SevenNet-l3i5 (machine-learned potential) predicts that HfTiVN3 in P3m1 has an atomic volume of 9.9 Å³ per atom.
DFT-PBE gives PtSeTe in P3m1 a mean density of states in a window of roughly ±0.2 eV centred on E_F of 0.323 states/eV per atom.
PET-OMat-S (machine-learned potential) gives Sn3Si5 in C2/c an atomic volume of 25.7 Å³ per atom.
DFT-PBEsol gives paraelectric LN (at 2.5 GPa) a calculated bandgap energy of 2.59 eV. Experiment gives LiNbO3 (R3c) at ambient pressure a band gap of 4.0 eV (approximate).
rVV10 gives Pb2SSe in Pmmn (at 1.5 GPa) an atomic volume of 28.1 Å³ per atom.
PET-OMAD-S (machine-learned potential) predicts that Ga2InB2P5 in I-4m2 (+1% biaxial strain in the (001) plane, other dimensions held) has an elastic strain energy of 2.368 meV atom⁻¹ and a mean biaxial stress (tension positive) of 2.165 GPa.
DFT (LDA) predicts that TiHf2SiO8 in I-4m2 (+2% biaxial strain in the (001) plane) has a lattice strain perpendicular to the (001) planes of -1.218 %.
AM05 gives Ni2IrGeSi2 in Pm a mean density of states in a window of roughly ±0.4 eV centred on E_F of 0.208 states/eV per atom.
PET-MAD-S 1.6 (machine-learned potential) predicts that La4N3F3 in P2/m (-4.5% biaxial strain in the (001) plane) has an atomic volume of 17.1 Å³ per atom.
DFT (LDA) predicts that PbMnCa in P4/nmm (remark: not the ground state) has a mean density of states in a window of roughly ±0.2 eV centred on E_F of 0.846 states/eV per atom, a spin polarisation in the vicinity of the Fermi level of -37.44 % and a max. atomic spin moment m_s of 4.051 μ_B.
DFT-PBEsol gives Pt7Ni in P2/m (-2% biaxial strain in the (001) plane) a mean density of states in a window of roughly ±0.2 eV centred on E_F of 1.604 states/eV per atom, a spin polarisation in the vicinity of the Fermi level of -22.78 %, a max. atomic spin moment m_s of 0.747 μ_B, an elastic strain energy of 16.55 meV atom⁻¹ and a mean biaxial stress (tension positive) of -9.784 GPa.
DFT-PBEsol gives BiInPt2Y in P4/nmm a lowest zone-centre optic mode frequency (negative when imaginary) of -44.73 cm-1.
DFT-PBEsol gives TaZr2TiSi4 in Pmm2 an atomic volume of 16.2 Å³ per atom.
PW91 gives SnPbAl2Mn2 in P4mm a mean density of states in a window of roughly ±0.2 eV centred on E_F of 0.611 states/eV per atom, a spin polarisation in the vicinity of the Fermi level of -61.66 % and a max. atomic spin moment m_s of 1.709 μ_B.
DFT-PBE gives cubic perovskite yttrium monoaluminate a m_h* (harmonic average over directions) of 0.743 m_0.
DFT-PBEsol predicts that ZnHfO3 in R3c has a m_h* (harmonic average over directions) of 2.808 m_0.
LAK predicts that TaBiPb2S6 in C2/m (remark: doubtful: it includes the strain energy of another functional's geometry) has a heat of formation of -0.74 eV/atom.
DFT-PBEsol predicts that HfZrO4 in Pc (+1% biaxial strain in the (010) plane) (remark: without LO-TO splitting) has an ω_max(Γ) of 745 cm-1.
r²SCAN+SOC gives BaPbHf2O6 in P4/mmm (-2.4% biaxial strain in the (001) plane) an atomic volume of 13.8 Å³ per atom.
DFT-PBEsol gives Zr2SrBaO6 in Fm-3m an atomic volume of 14.4 Å³ per atom.
PET-OMat-S+D3(BJ) (machine-learned potential) predicts that TaScCl8 in P2 (+1% biaxial strain in the (001) plane) has an elastic strain energy of 0.567 meV atom⁻¹ and a mean biaxial stress (tension positive) of 0.334 GPa.
r²SCAN+rVV10 predicts that HfSeTe in P-6m2 (remark: doubtful: it includes the strain energy of another functional's geometry) has a heat of formation of -1.05 eV/atom.
DFT-PBE gives NiPdGe2 in P2_1/m (-1.5% uniaxial strain along [010]) a mean density of states in a window of roughly ±0.2 eV centred on E_F of 0.351 states/eV per atom.
r²SCAN+D3(BJ) gives RhRu11 in Amm2 (+1.2% biaxial strain in the (010) plane) an atomic volume of 13.6 Å³ per atom.
DFT (LDA) gives Zn2HfSnO6 in R3 a calculated lowest direct band-gap energy E_dir of 2.762 eV.
PET-MAD-S 1.6 (machine-learned potential) gives AlZn in R-3m (on the lattice of CdAl) (remark: doubtful: it relaxed to a cell whose proportions differ from the given one's by over 8%) a lowest zone-centre optic mode frequency (negative when imaginary) of 66.44 cm-1.
DFT-PBE predicts that Co2CS in Pmn2_1 (-1.5% biaxial strain in the (010) plane) (remark: doubtful) has a unit-cell parameter c of 5.138 Å and a lattice strain perpendicular to the (010) planes of 1.460 %.
MACE-MPA-0 (machine-learned potential) gives Ir3Ru3MoTi in P4mm a heat of formation of -0.31 eV/atom.
DFT-PBE gives WCoP in Pnma (+2.4% biaxial strain in the (001) plane) a unit-cell edge length a of 5.929 Å, a cell parameter along the b axis of 3.849 Å, a unit-cell parameter c of 6.631 Å, a density ρ of 12.02 g/cm³, a mean NN distance of 2.256 Å and a minimum first-shell coordination distance d_min of Co of 2.200 Å.
DFT-PBE predicts that PdTiSi2 in P2_1/m (+3.6% shear strain between [001] and [010]) has a calculated bandgap energy of 0.00 eV.
vdW-DF-cx gives ReWO6 in P4/mmm (at 9 GPa) a total DOS at the Fermi energy of 0.158 states/eV per atom.
PW91 gives Na3YBr6 (sodium yttrium bromide) in Fm-3m (at 6 GPa) a calculated bandgap energy of 3.13 eV.